Computed values

| compound | symmetry | system | method | result |
|---|---|---|---|---|
| Y3CuZnAg | No. 139 | - | HSEsol | electronic density of states near the Fermi level (within about 0.4 eV) 0.582 states/eV per atom |
| Ba2MgCu3As4 | No. 115 | neutral As monovacancy (V_{As}) (site 2 of 3), 30-atom cell | GGA-PBEsol | electronic density of states near the Fermi level (within about 0.4 eV) 0.213 states/eV per atom |
| MgHf2Ga9 | No. 123 | - | MS1 | electronic density of states near the Fermi level (within about 0.4 eV) 0.370 states/eV per atom |
| Hf3Nb3CoSb2 | P-62m | - | r²SCAN+rVV10 | electronic density of states near the Fermi level (within about 0.4 eV) 0.503 states/eV per atom |
| tetragonal LaIr2Zn2B | No. 123 | neutral antisite Zn on the B sublattice, cell size N_atoms = 24 | vdW-DF-cx | electronic density of states near the Fermi level (within about 0.4 eV) 0.333 states/eV per atom |
| In6Ga | No. 12 | - | OFR2 | electronic density of states near the Fermi level (within about 0.4 eV) 0.389 states/eV per atom |
| Ag3Cu | P4/nmm | Au substituting for Ag (site 3 of 3), 1 in 24 | r²SCAN | electronic density of states near the Fermi level (within about 0.4 eV) 0.280 states/eV per atom |
| Ru3Co3Rh2 | Pmm2 | - | r²SCAN | electronic density of states near the Fermi level (within about 0.4 eV) 1.052 states/eV per atom; spin polarization near the Fermi level -7.46 %; highest spin moment of any atom 1.997 μB; formation energy referenced to the Pmm2 phases of Ru3Rh5 and Ru3Co5 11.79 meV per atom |
| CaAg2Zn2 | No. 139 | neutral Ag monovacancy (V_{Ag}), 25-atom cell | GGA-PBEsol | electronic density of states near the Fermi level (within about 0.4 eV) 0.453 states/eV per atom |
| Al8C3N4 | No. 166 | Ag on the Al site (Ag_{Al}) (next to 3 C), 1 in 24 | r²SCAN+SOC | electronic density of states near the Fermi level (within about 0.4 eV) 0.110 states/eV per atom |
| TaW3S7Se | No. 6 | - | rev-vdW-DF2 | electronic density of states near the Fermi level (within about 0.4 eV) 0.263 states/eV per atom |
| K2LaRuO6 | No. 225 | neutral O monovacancy (V_{O}), 30-atom cell | MS-PBEl | electronic density of states near the Fermi level (within about 0.4 eV) 0.566 states/eV per atom |
| anti-ThCr2Si2-type Gd2BiO2 | - | - | HSE | electronic density of states near the Fermi level (within about 0.4 eV) 0.111 states/eV per atom; spin polarization near the Fermi level -1.16 %; highest spin moment of any atom 6.862 μB |
| Rh7Pt | No. 225 | - | GGA-PBEsol | electronic density of states near the Fermi level (within about 0.4 eV) 1.383 states/eV per atom |
| Au7Ag5 | C2/m | - | vdW-DF2 | electronic density of states near the Fermi level (within about 0.4 eV) 0.263 states/eV per atom |
| Zr3TaSe8 | - | neutral Zr monovacancy (V_{Zr}) (site 2 of 2) in a sheet, 36-atom cell | HSE12s | electronic density of states near the Fermi level (within about 0.4 eV) 0.264 states/eV per atom |